Calculated properties

sarcopside-type Co3P2O8 in P21/c, No. 14, absolute temperature 600 K
functional: r2SCAN+U
median free path (heat carriers): 10 nm
median speed (heat carriers): 3.0 km/s
median lifetime (heat carriers): 2.8 ps

TlCu(SO4)(OH) in P21/m
functional: r2SCAN+rVV10 and HSE06
highest polar longitudinal frequency: 3665 cm-1

GaZnON in Pmc21, No. 26
functional: r2SCAN meta-GGA
elastic constant (C11): 267 GPa
elastic constant (C12): 127 GPa
elastic constant (C13): 101 GPa
elastic constant (C22): 254 GPa
elastic constant (C23): 89.7 GPa
elastic constant (C33): 291 GPa

PdSiF6 in R-3, No. 148, absolute temperature 600 K
functional: r2SCAN meta-GGA
frequency below which heat is carried in 100 nm grains (50%): 57 cm-1
frequency below which heat is carried in 100 nm grains (90%): 168 cm-1

Ca3TeSe2 in P-3m1, No. 164, absolute temperature 300 K
functional: r2SCAN+rVV10
frequency below which heat is carried (50%): 60 cm-1
frequency below which heat is carried (90%): 127 cm-1

CeTi2O6 in C2/c, electrons
functional: HSE06 with spin–orbit coupling
remark: The electrons are so heavy that they may hop rather than move in bands, which the calculation assumes
highest power factor over relaxation time (300 K): 0.91 ×10¹⁰ W/(m K² s)
highest power factor over relaxation time (600 K): 0.97 ×10¹⁰ W/(m K² s)
highest power factor over relaxation time (900 K): 0.87 ×10¹⁰ W/(m K² s)

MgAl2SiN4 in I-42m
functional: r2SCAN meta-GGA
remark: signs depend on the cell's orientation
piezoelectric strain coefficient (d14): -2.7 pC/N
piezoelectric strain coefficient (d36): -5.2 pC/N

In2S in P31m, No. 157
functional: r2SCAN+rVV10
mean phonon frequency: 100 cm-1
Debye temperature of the mean phonon frequency: 192 K
widest phonon gap: 0 cm-1
zero point energy: 18.6 meV/atom
isochoric specific heat at 298 K: 0.279 J/(g K)

2H-WTe2 in P63/mmc, No. 194, absolute temperature 600 K
functional: r2SCAN+rVV10
lattice thermal conductivity: 8.8 W/(m K)
isotopically pure lattice thermal conductivity: 8.9 W/(m K)
lattice thermal conductivity in 100 nm grains: 5.4 W/(m K)
lattice thermal diffusivity: 5.5 mm²/s
isochoric heat capacity: 1.59 MJ/(m³ K)
heat capacity weighted anharmonic linewidth percent of frequency: 0.75

PtRb2Se2 in Immm, No. 71, absolute temperature 300 K
functional: r2SCAN+rVV10
frequency below which heat is carried in 100 nm grains (50%): 51 cm-1
frequency below which heat is carried in 100 nm grains (90%): 110 cm-1

AuSr2As in Fm-3m, No. 225
functional: r2SCAN+rVV10
isochoric specific heat at 298 K: 0.219 J/(g K)

AsS5F in P1, No. 1
functional: r2SCAN and r2SCAN+rVV10
largest Pockels coefficient: 6.45 pm/V
largest n3r: 68.8 pm/V
largest n3r over the permittivity along the field: 13.1 pm/V

MoSrF5 in C2/c, No. 15
functional: r2SCAN+U
nearest neighbours (Mo–F): 2.03 Å
nearest neighbours (Sr–F): 2.36 Å

ScSrSi4N7 in P63mc, No. 186, absolute temperature 300 K
functional: r2SCAN meta-GGA
frequency below which heat is carried (50%): 88 cm-1
frequency below which heat is carried (90%): 324 cm-1

Ag5MgSbO6 in P-31c, at 600 K
functional: r2SCAN meta-GGA
frequency below which heat is carried in 100 nm grains (50%): 67 cm-1
frequency below which heat is carried in 100 nm grains (90%): 408 cm-1

Ru4YLaP4 in P4/mmm, No. 123
functional: r2SCAN meta-GGA
highest phonon frequency: 405 cm-1
mean phonon frequency: 229 cm-1
Debye temperature of the mean phonon frequency: 439 K
widest phonon gap: 63 cm-1
zero point energy: 42.5 meV/atom
isochoric specific heat at 298 K: 0.293 J/(g K)

BaCaAs2 in P-6m2, electrons
functional: HSE06 with spin–orbit coupling
Seebeck coefficient at 600 K (doping 1e+18 per cm³): -408 μV/K
Seebeck coefficient at 600 K (doping 1e+19 per cm³): -267 μV/K
Seebeck coefficient at 600 K (doping 1e+20 per cm³): -108 μV/K

PdNi2Sb6 in P-31m, No. 162
functional: r2SCAN meta-GGA
phonon-limited resistivity at 300 K: 20.0 μΩ cm

ScMnO3 in P21/c, No. 14
functional: r2SCAN+U and HSE06
highest polar longitudinal frequency: 766 cm-1

Lu5Y11O24 in P1
functional: r2SCAN meta-GGA
remark: signs depend on the cell's orientation
piezoelectric strain coefficient (d11): -0.3 pC/N
piezoelectric strain coefficient (d12): 0.0 pC/N
piezoelectric strain coefficient (d13): 0.1 pC/N
piezoelectric strain coefficient (d14): 0.1 pC/N
piezoelectric strain coefficient (d15): 0.0 pC/N
piezoelectric strain coefficient (d16): 0.0 pC/N

Ag2GeS3 in Imm2, No. 44
functional: HSE06 with spin–orbit coupling
undoped Seebeck coefficient with scattering by density of states (600 K): -662 μV/K
undoped Seebeck coefficient with scattering by density of states (900 K): -440 μV/K

Cu3As2O8 in P-1, No. 2
functional: r2SCAN meta-GGA
mean on site force constant (Cu): 209 N/m
mean on site force constant (As): 726 N/m
mean on site force constant (O): 267 N/m

BaHg2O2Cl2 in P4/mbm
functional: r2SCAN meta-GGA
rms displacement along one axis at 298 K (Ba): 0.120 Å
rms displacement along one axis at 298 K (Hg): 0.121 Å
rms displacement along one axis at 298 K (O): 0.122 Å
rms displacement along one axis at 298 K (Cl): 0.147 Å

PtSrAs in P63/mmc, No. 194
functional: r2SCAN meta-GGA
percent change of axes for 1 percent of volume (a): 0.20
percent change of axes for 1 percent of volume (c): 0.61

CrRbCl3 in C2/c, No. 15
functional: r2SCAN+U+rVV10
remark: without LO-TO splitting
highest zone-center phonon: 328 cm⁻¹

AlScCaSiO6 in C2, No. 5
functional: r2SCAN meta-GGA
rms displacement along one axis at 298 K (Ca): 0.086 Å
rms displacement along one axis at 298 K (Sc): 0.065 Å
rms displacement along one axis at 298 K (Al): 0.065 Å
rms displacement along one axis at 298 K (Si): 0.061 Å
rms displacement along one axis at 298 K (O): 0.079 Å

hexagonal ZrO in P-62m, No. 189
functional: r2SCAN meta-GGA
thermal expansion at 300 K (a): 5.5 ppm/K
thermal expansion at 300 K (b): 5.5 ppm/K
thermal expansion at 300 K (c): 8.3 ppm/K

CrAlGa2S6 in C2/c, No. 15
functional: r2SCAN meta-GGA
rms displacement along one axis at 0 K (Ga): 0.042 Å
rms displacement along one axis at 0 K (Al): 0.053 Å
rms displacement along one axis at 0 K (Cr): 0.041 Å
rms displacement along one axis at 0 K (S): 0.051 Å

Pd7Se2 in P21/c
functional: r2SCAN meta-GGA
rms displacement at 298 K (Pd, a): 0.105 Å
rms displacement at 298 K (Pd, b): 0.100 Å
rms displacement at 298 K (Pd, c): 0.105 Å
rms displacement at 298 K (Se, a): 0.096 Å
rms displacement at 298 K (Se, b): 0.091 Å
rms displacement at 298 K (Se, c): 0.115 Å

ordered Mg0.5Cd0.5S in Pna21, No. 33
functional: r2SCAN meta-GGA
elastic constant (C11): 86.8 GPa
elastic constant (C12): 50.4 GPa
elastic constant (C13): 43.6 GPa
elastic constant (C22): 86.5 GPa
elastic constant (C23): 43.6 GPa
elastic constant (C33): 93.1 GPa

ZnRb3H5 in I4/mcm, No. 140
functional: r2SCAN meta-GGA
mean on site force constant (Rb): 27 N/m
mean on site force constant (Zn): 166 N/m
mean on site force constant (H): 50 N/m

antifluorite Li2Te in Fm-3m, No. 225, free carriers (electrons)
functional: r2SCAN with spin–orbit coupling
Seebeck coefficient at 600 K (doping 1e+18 per cm³): -550 μV/K
Seebeck coefficient at 600 K (doping 1e+19 per cm³): -353 μV/K
Seebeck coefficient at 600 K (doping 1e+20 per cm³): -168 μV/K
Seebeck coefficient at 600 K (doping 1e+21 per cm³): -48 μV/K